Calculated properties

According to r²SCAN, monoclinic ordered RuGe0.5Si0.5 in P2_1, monoclinic (temperature: 300) has a lattice thermal conductivity along the most conductive direction at 300 K (BTE, r2SCAN) of 11.17 W m⁻¹ K⁻¹, an average LTC at 300 K excluding isotope scattering, from r2SCAN Boltzmann transport calculations of 11.31 W m⁻¹ K⁻¹, a τ_4ph⁻¹/τ_tot⁻¹ for heat-carrying modes (r2SCAN-BTE, T = 300 K) of 3.0 %, a Λ50 at 300 K (phonon BTE, r2SCAN) of 54.5 nm, a r2SCAN phonon thermal conductivity in the a direction at 300 K from Boltzmann transport theory of 10.91 W m⁻¹ K⁻¹ and a r2SCAN lattice thermal conductivity κL in the b direction at 300 K from the phonon Boltzmann equation of 11.06 W m⁻¹ K⁻¹.
According to r²SCAN, orthorhombic Gd2Mn2Ni5Cu3 in Cmcm, orthorhombic has a computed Eg of 0.00 eV.
At the r²SCAN+rVV10 level, Ba(BrO3)2·H2O in Cc shows a formation energy per atom of -0.87 eV/atom. Experimentally, Ba(BrO3)2(H2O) (C2/c) has a formation enthalpy of -0.88116 eV/atom (298 K).
At the Boltzmann equation in the hybrid HSE06 level, trigonal LiGa2Al4SnAs7 in P3m1, trigonal shows an off-diagonal share of the lattice thermal conductivity at 300 K in an HSE06 BTE calculation of 1.90 %, a mean phonon Γ/ω (HSE06, 300 K) of 2.0 % and an average lattice thermal conductivity at 300 K from the Boltzmann transport equation (HSE06) of 7.72 W m⁻¹ K⁻¹.
At the HSE06 with spin-orbit coupling, on the junction's k-mesh level, Mg2InSbSe2 in Imm2 (donors: 5, acceptors: 5, bias: 0.3) shows a computed energy gap Eg of the crystal forming the junction (spin-orbit interaction included) of 1.68 eV.
At the r²SCAN level, orthorhombic cesium tetrachloromercurate in P2_12_12, orthorhombic shows an ε_elec from r2SCAN of 2.72.
At the strained cells' stresses (r²SCAN+rVV10) level, Si2Te3 in C2 (temperature: 600, bands: hse06, carriers: electrons, doping: 19) shows a longitudinal modulus used as AMSET input of 32 GPa.
According to HSE, monoclinic Sr6La2Al4O15 in Cc, monoclinic has a formation energy per atom of -3.10 eV/atom.
At the r²SCAN+U level, tetragonal rubidium ferrite in P4_12_12, tetragonal shows a crystallographic density Dx of 4.15 g/cc and an energy above the convex hull of competing phases of 10 meV atom⁻¹.
According to phonons alone in r²SCAN, at 300 K, Zr2InC MAX phase in P63/mmc (spin-orbit: if heavy) has a resistivity due to phonon scattering at 300 K, calculated with the r2SCAN functional and any correction for spin-orbit interaction of 15.24 micro-ohm cm and a r2SCAN electron mean free path at 300 K, including any spin-orbit correction of 14.1 nm.
At the r²SCAN level, cubic AcAlO3 (310) in Pm-3m, cubic shows a surface energy of 1.76 J/m^2.
According to r²SCAN+rVV10, defect chalcopyrite cadmium gallium telluride (103) has a surface energy of 0.51 J/m^2.
At the r²SCAN level, ZrSnTe3 in R-3 shows a lattice thermal conductivity along the most conductive direction at 300 K (BTE, r2SCAN) of 0.64 W m⁻¹ K⁻¹.
At the rev-vdW-DF2 level, Sn(NH3)ICl in P-1 shows a computed Eg of 2.62 eV.
At the r²SCAN level, trigonal NaLaAl4Si4 in P-3m1, trigonal shows a computed Eg of 0.00 eV.
At the r²SCAN+rVV10 level, trigonal thallous sulfide (10-13) in P-3m1, trigonal (remark: perhaps lowered by a distortion) shows a surface energy of 0.26 J/m^2.
At the perturbation theory (r²SCAN) level, gallium(III) arsenide (temperature: 300, bands: hse06, carriers: electrons, doping: 18) shows an ε∞ (AMSET input) of 11.6.
According to r²SCAN with the gap of HSE06, with independent particles, InCl in Fm-3m has an extinction coefficient k of the film at 193 nm of 1.81 and a film refractive index at 193 nm of 1.30.
At the MPB, on r²SCAN+rVV10 with the gap of HSE06 level, Ga3Al6Sb5As4 in C2 (remark: the shortest wavelength that was tried) shows a minimum wavelength for anomalous GVD in a waveguide of 798 nm.
At the r²SCAN+rVV10 level, monoclinic Li8InGa7Te16 in P2, monoclinic shows a crystallographic density Dx of 4.70 g/cc, an energy above the convex hull of competing phases of 21 meV atom⁻¹ and a cohesive energy of 3.10 eV/atom.
At the a thermal average over PBEsol's bands (fitted to HSE06's) level, Zn2AlPSe2 in Cmc21 (carriers: electrons) shows a conduction-band conductivity mass m*σ based on HSE06 band energies of 0.169 m0.
At the r²SCAN level, tetragonal RbNaMgSb in P4/nmm, tetragonal shows a reflectance difference between polarizations at 555 nm of 15 points.
At the Boltzmann equation in r²SCAN+rVV10 level, rhombohedral InC3Te in R-3m, rhombohedral (temperature: 300) shows a r2SCAN+vdW average phonon linewidth-to-frequency ratio at 300 K of 1.0 % and a r2SCAN BTE coherent share of κ_lat at 300 K of 2.00 %.
According to r²SCAN, BaAg2SnTe4 in I222 has a crystallographic density Dx of 5.86 g/cc, a cohesive energy of 3.16 eV/atom and a DOS(EF) of 0.021 per eV per atom.
According to r²SCAN+rVV10, hexagonal VSi2N4 in P6_3/mmc, hexagonal has a mean atomic volume of 9.9 A^3/atom.
According to r²SCAN+rVV10, tetragonal Ta3Te2 in I4/mmm, tetragonal has a median-to-maximum ratio of the plasma frequencies along the three principal axes of 1, a fraction of incident solar radiation absorbed by a flat surface of 49 %, a daylight transmittance at a film thickness of 10 nm of 28 %, a localized surface plasmon resonance quality factor −ε1/ε2 at 633 nm of 0.00, a power reflection coefficient at 633 nm of 49 % and a reflectance difference between polarizations at 633 nm of 12 points.
At the r²SCAN+U level, tetragonal Ta9VO25 in I-4, tetragonal shows a shear modulus of 83 GPa and a Young's modulus of 216 GPa.
According to GGA-PBEsol, tetragonal HfCuSi2 (111) in P4/nmm, tetragonal has a WF of 4.46 eV.
According to HSE, RbCu2SiS2F3 in P-4 has a mean atomic volume of 25.0 A^3/atom.
At the r²SCAN+rVV10 level, rhombohedral KZn4As3 in R-3m, rhombohedral shows a crystallographic density Dx of 5.09 g/cc and a cohesive energy of 2.47 eV/atom.
At the r²SCAN level, monoclinic U2Re2C3 in C2/m, monoclinic shows a crystallographic density Dx of 15.10 g/cc, an energy above the convex hull of competing phases of -37 meV atom⁻¹, a cohesive energy of 7.27 eV/atom and a DOS(EF) of 0.46 per eV per atom.
At the r²SCAN+rVV10 level, Hg4BeTe5 in I-4 shows a crystallographic density Dx of 7.58 g/cc, an energy above the convex hull of competing phases of 10 meV atom⁻¹ and a cohesive energy of 2.13 eV/atom.